Computed values

Q: What does LAK + Boltzmann transport with a constant mean free path give for TaCoSi (No. 62) (DFT-r2SCAN optimised structure, b_0 < a_0 < c_0) (remark: not checked against measurements)?
A: The transverse Lorentz-force magnetoresistance Δρ/ρ (mean over three axes, B × MFP = 100 T nm) is 2.0 %, the transverse Lorentz-force magnetoresistance Δρ/ρ (mean over three axes, B × MFP = 1000 T nm) is 65 %, the orbital Δρ/ρ (B ∥ I, three-axis average, Bℓ = 100 T nm) is 0.72 % and the orbital Δρ/ρ (B ∥ I, three-axis average, Bℓ = 1000 T nm) is 18 %.

Q: What does r2SCAN + Boltzmann transport with a constant mean free path give for TiPdGe (No. 189) (r2SCAN-optimized geometry) (remark: not checked against measurements)?
A: The transverse Lorentz-force magnetoresistance Δρ/ρ (mean over three axes, B × MFP = 100 T nm) is 2.1 %, the transverse Lorentz-force magnetoresistance Δρ/ρ (mean over three axes, B × MFP = 1000 T nm) is 79 %, the orbital Δρ/ρ (B ∥ I, three-axis average, Bℓ = 100 T nm) is 0.69 % and the orbital Δρ/ρ (B ∥ I, three-axis average, Bℓ = 1000 T nm) is 12 %.

Q: What does r2SCAN+SOC + Boltzmann transport with a constant mean free path give for NbCoSi (No. 62) (DFT-r2SCAN optimised structure, b_0 < a_0 < c_0) (remark: not checked against measurements)?
A: The transverse Lorentz-force magnetoresistance Δρ/ρ (mean over three axes, B × MFP = 100 T nm) is 2.5 %, the transverse Lorentz-force magnetoresistance Δρ/ρ (mean over three axes, B × MFP = 1000 T nm) is 79 %, the orbital Δρ/ρ (B ∥ I, three-axis average, Bℓ = 100 T nm) is 0.86 % and the orbital Δρ/ρ (B ∥ I, three-axis average, Bℓ = 1000 T nm) is 18 %.

Task: estimate the HSE06 + Boltzmann transport with a constant mean free path result for CaPd₅ (No. 191) (r2SCAN-optimized geometry) (remark: not checked against measurements).
Answer: transverse Lorentz-force magnetoresistance Δρ/ρ (mean over three axes, B × MFP = 100 T nm) 2.0 %, transverse Lorentz-force magnetoresistance Δρ/ρ (mean over three axes, B × MFP = 1000 T nm) 41 %, orbital Δρ/ρ (B ∥ I, three-axis average, Bℓ = 100 T nm) 1.0 % and orbital Δρ/ρ (B ∥ I, three-axis average, Bℓ = 1000 T nm) 16 %